Simulation summary

formula & symmetry & case & theory & remark & result \\
\hline
reaction Al(C2H5)(Cp)* → Al(C2H5)* + (Cp)* on Al/Cu-terminated η2-CuAl(001) (axes b < c < a) & - & - & harmonic transition-state theory on r2SCAN+rVV10//rev-vdW-DF2 & the same calculation in rev-vdW-DF2 missed its lab check on barriers & decadic logarithm of the forward rate coefficient in s⁻¹ at 200 °C 11.4; decadic logarithm of the forward rate coefficient in s⁻¹ at 300 °C 11.6; decadic logarithm of the forward rate coefficient in s⁻¹ at 400 °C 11.7; log10 of the reverse rate coefficient in s⁻¹ per surface site at 300 °C, for unit coverages of the reacting species 7.9 \\
oxidative addition (OA) saddle point of the gas-phase reaction Pt(CH$_2$CHCH$_2$)$_2$ + CH$_3$CH$_2$I → Pt(CH$_2$CHCH$_2$)$_2$(C$_2$H$_5$)I & - & S = 0 pathway & ωB97X-D3(BJ) & - & imaginary-mode wavenumber (magnitude) 251 1/cm; sum of Hirshfeld charges on the atoms of the first reactant -0.06 e \\
CCHCHCC adsorbed on Ti$_5$Si$_3$(0001) exposing both Si and Ti atoms & - & - & r2SCAN+rVV10//rev-vdW-DF2 & the same calculation in rev-vdW-DF2 missed its lab check; run without spin, with rev-vdW-DF2's change with spin added & energy of formation from CH$_4$(g) and H$_2$(g) 5.90 eV \\
α-Al$_2$O$_3$(0001) slab with O exchanged for 2 Cl at a density of 2.9 per nm², starting from the clean surface & - & recoil ejection of Cl from the surface, single recoil event of 7.816 eV, Cl knocked outward at 0° to the surface normal, starting 0.24 Å below the highest atom, 2 Cl-Al bonds to the substrate, 1.37 nm² supercell at 0 K & r2SCAN molecular dynamics & the fragment may still share charge with the slab where its flight was stopped & ΔE$_{pot}$ at 8.36 fs 1.00 eV; ΔE$_{pot}$ at 17.72 fs 2.50 eV; ΔE$_{pot}$ at 26.6 fs 3.56 eV; ΔE$_{pot}$ at 38.8 fs 4.48 eV; ΔE$_{pot}$ at 52.81 fs 5.01 eV; ΔE$_{pot}$ at 65.7 fs 5.40 eV \\
Al$_3$N$_4$Y & Cm & K$_\text{Y}$ center, ordered alloy & DD-RSH-CAM & this charge state isn't settled & r$_{min}$(K–N), charge state q = +4 2.57 Å; displacement of K from the lattice site in charge state +4 1.77 Å; r$_{min}$(K–N), charge state q = +1 2.30 Å; displacement of K from the lattice site in charge state +1 0.29 Å; r$_{min}$(K–N), charge state q = 0 2.28 Å; displacement of K from the lattice site in charge state 0 0.25 Å \\
atomic N adsorbed on Mo(110) precovered with 2.3 (Cp) per nm² & - & 1.75 nm² cell & optB88-vdW//rev-vdW-DF2 & the same calculation in rev-vdW-DF2 missed its lab check on clean surfaces & energy of formation from NH$_3$(g) and H$_2$(g) -1.18 eV \\
a-In–Ga–Zn–O with cation ratio In:Ga:Zn = 2:1:2 & - & O atom (bonded to 1 In, 1 Ga and 2 Zn; 2.95 Å from the defect) at an O vacancy holding one H (charge -1; as H on metal; the missing O was bonded to 2 In and 1 Ga; nearest metals Ga at 1.6 Å, In at 1.6 Å, In at 2.8 Å, Ga at 3.2 Å and Zn at 3.5 Å) & HSE06 on r2SCAN geometries & such values missed their lab check; a learned potential made the glass; it may ionize in a larger cell; metals trap two of the electrons, and in HSE06 such forms are almost never as stable as charge +1 & ¹⁷O NMR quadrupolar coupling parameter C_Q 3.70 MHz \\
NH$_3$-assisted oxidation by H$_2$O$_2$ in water of the Si-Ge bond in a SiH$_3$-GeH$_3$ cluster representing SiGe & - & stepwise oxidation mechanism, with 3 additional explicit waters, etchant as a preformed complex at 1 M & PBE0-D3(BJ)/SMD//B3LYP-D4 & this method missed its lab check & Gibbs free energy of the reactant complex relative to the separated reactants at 25 °C 26.2 kJ/mol; Gibbs free energy of the first transition state (Si-O bond formation) relative to the separated reactants at 25 °C 58.0 kJ/mol; relative Gibbs energy of the intermediate adduct (25 °C, separated reactants taken as zero) 54.0 kJ/mol; ΔG(TS2) vs. separated reactants (Ge–O forming, Si–Ge and O–O breaking, H transfer, 25 °C) 73.8 kJ/mol; relative free energy of the product complex (PC) at 25 °C, with the sum of the isolated reactants set to zero -382.8 kJ/mol \\
gaseous CoCp(CO)(NMe3) & - & name: carbonyl(cyclopentadienyl)(trimethylamine)cobalt & r2SCAN-D4//ωB97X-D3(BJ) & not checked against measurements; a ground state's spin is unsure & vertical IE 5.98 eV; adiabatic IE 5.58 eV; EA (adiabatic, anion made up of loosely associated fragments) 0.69 eV \\
bare GaN(10-10) & - & surface N atom (bonded to 3 Ga, and to Al of the adsorbate; 0.1 Å above the adsorbate-free surface's top heavy atom) beside intact adsorbed AlMe2(OiPr), coverage 1.01 per nm² & r2SCAN ΔSCF on r2SCAN+rVV10 geometries & its lab check passed, but had no case like this; at best metastable, as a reacted form is lower & BE(N 1s) relative to E$_{vac}$ of the surface prior to adsorption (single-line experimental calibration) 401.91 eV; N 1s BE shift from the substrate signal 0.12 eV; N 1s initial-state shift vs. the substrate line -0.06 eV; final-state term of ΔE$_B$(N 1s) relative to the substrate peak 0.18 eV \\
amorphous indium zinc oxide with an atomic In:Zn ratio of 2:1 & - & O atom (bonded to 3 In and 1 Zn; 3.82 Å from the defect) at an O vacancy (charge +2; the missing O was bonded to 3 In and 1 Zn; nearest metals In at 2.3 Å, In at 2.5 Å, In at 2.6 Å, In at 2.8 Å and Zn at 2.9 Å) & r2SCAN & such values missed their lab check; a learned potential made the glass; includes a lasting rearrangement of the glass & ¹⁷O NMR quadrupolar coupling parameter C_Q 2.50 MHz; electric field gradient asymmetry parameter 0.41 \\
amorphous indium zinc oxide with an atomic In:Zn ratio of 5:1 & - & O atom (bonded to 4 In; 2.61 Å from the defect) at an O vacancy (charge +2; the missing O was bonded to 4 In; nearest metals In at 2.1 Å, In at 2.4 Å, In at 2.6 Å, In at 3.1 Å and In at 3.1 Å) & HSE06 on r2SCAN geometries & such values missed their lab check; a learned potential made the glass & ¹⁷O NMR quadrupolar coupling parameter C_Q -1.02 MHz \\
regular Hf-O bond near the interface of HfO2/nitrided SiO2 on Si(001) & - & 1.1 Å into the amorphous SiO2 from interface 2, the first interface of SiO2 with HfO2, total charge 0, reaction: Hf-O + HF → Hf-F + H-O & r2SCAN+rVV10 & one path at one site in one model; may include a change elsewhere in the stack; not checked against measurements & forward activation energy 1.67 eV \\
amorphous In-Ga-Zn oxide (In:Ga:Zn = 3:1:1) & - & In atom (bonded to 4 O at 2.01 to 2.08 Å), defect-free, quenched sample 8 & r2SCAN with semicore states & such values missed their lab check, which had only other elements; a learned potential made the glass & ¹¹⁵In NQCC (C_Q) -154 MHz \\
gaseous Mg(SH) & - & name: (sulfanyl)magnesium & binary-encounter-Bethe (BEB) theory on Hartree-Fock orbitals with an ωB97M-V threshold & this method missed its lab check & peak electron-impact total ionization cross section (TICS) 8.17 Å² \\
one Se atom on free-standing graphene with a 21.8° tilt boundary of pentagons and heptagons & - & - & HSE06-D3(BJ) on r2SCAN+rVV10 geometries & r2SCAN+rVV10 missed the one such barrier measured; bonds of the sheet break open; partly strain, at r2SCAN+rVV10's lattice constant & ΔE from the free atom to the saddle point for through-sheet diffusion 6.50 eV \\
rhombohedral AlF$_3$ & - & Ag$_\text{i}$ center, growth conditions chosen to minimise the dopant's formation energy, Ag chemical potential 0 eV referenced to the element & r2SCAN with HSE06 band edges & a lower state may be missing; an unsure finite-size correction; not checked against measurements & formation energy at the VBM for charge state +3 -3.45 eV; formation energy at the VBM for charge state +2 -4.16 eV \\
Ge(100)(2×1)-I, one I atop each dimer atom & - & etch step (*Ge)2(*GeI)GeI + HF(g) → (*Ge)2GeIF + *GeHI (HF breaking the Ge-Ge dimer bond), 1.28 nm^2 surface supercell & r2SCAN+rVV10 & - & bond length of the newly formed Ge–F bond in the product state 1.77 Å; bond length of the newly formed Ge–H bond in the product state 1.57 Å \\
fluorine at the coincidence interface joining Mo(110) to a graphene bilayer & - & solute coverage of one atom per 1.12 nm², surface unit cells matched 16:22, relative rotation 6.2°, -0.1% and -2.6% strain on graphene & RPBE+D4 & the same calculation in r2SCAN missed its lab check; an idealized interface, with no sites tried inside the graphene; its dispersion energy is unsure; its electronic state is unsure & Rice-Wang embrittlement energy per solute atom, signed negative for embrittlers and positive for cohesion enhancers, solute ending up on the Mo fracture surface -1.43 eV \\
24-formula-unit anatase TiO$_2$ cell containing 2 Ga_Ti and 1 oxygen vacancy (V_O) & - & lowest-energy configuration found, zero stress, space group Pm, axes of the ideal anatase cell with a ≤ b & LDA & the same calculation in r2SCAN+rVV10 missed its lab check & soft-mode wavenumber along a 249 1/cm; frequency of the b-polarised soft phonon 241 1/cm; soft-mode frequency along the c axis 337 1/cm; relative weight of the soft mode in the phonon part of the permittivity (E ∥ a) 0.17; b-axis soft-mode contribution normalized to the b-axis ionic dielectric constant 0.37; Δε$_{soft}$/ε$_{ion}$ along c 0.25 \\
SiH$_2$I$_2$(ad) → SiH$_2$I(ad) + I(ad) on Ni/Si-terminated NiSi(111) precovered with CO at 8.6 × 10¹⁴ cm⁻² & - & cell cross-section 1.16 nm^2 & RPBE//rev-vdW-DF2 & the layer rearranges into a higher form than its reference, and a lower one may exist & transition-state energy relative to the gas-phase reactant 3.06 eV \\
the aqueous conversion of [Ca(H2SiO4)(H2O)6] (capped octahedral, singlet, ligand bound by 1 O, protonated at O ×2) to [Ca(H3SiO4)(OH)(H2O)6] (dodecahedral, singlet, ligand bound by 1 O, protonated at O ×3) & - & balanced by liquid water; ligand, in any protonation state: silicate & LC-ωPBE-D3(BJ)/SMD//B3LYP-D4 with no outer waters & not checked against measurements & standard Gibbs free energy change at 25 °C 10.1 kJ/mol \\
OZn & - & Bi$_\text{Zn}$ center, charge +2, spin 1/2, about C3v symmetry, nucleus: O with 4 Zn at 1.93 to 1.98 Å, 5.3 Å from the atom with the most spin, mean of 3 alike & PBEsol on HSE06 geometries & another electronic state than HSE06's; not a gapped ground state in this method & ¹⁷O isotropic hyperfine coupling constant -3.49 MHz; ¹⁷O anisotropic HFCC A$_{aniso}$ (A∥ = A$_{iso}$ + 2A_aniso) -0.21 MHz; ¹⁷O quadrupolar coupling constant C$_Q$ -0.32 MHz; integrated spin magnetization in the atom's Voronoi volume 0.008 electrons \\
Zn$_2$SnO$_4$ (P$_{4122}$) doped with Ce on 3.12% of the Zn sites (7.7×10²⁰ cm⁻³) & - & periodically repeated neutral dopants, site with 4 O neighbors, r2SCAN lattice constants of the pristine host, no SOC & TASK on r2SCAN geometries & not checked against measurements; the relaxation didn't fully converge; the Fermi level is uncertain & Fermi level position with respect to the conduction band edge (E$_F$ − E$_c$) 0.864 eV \\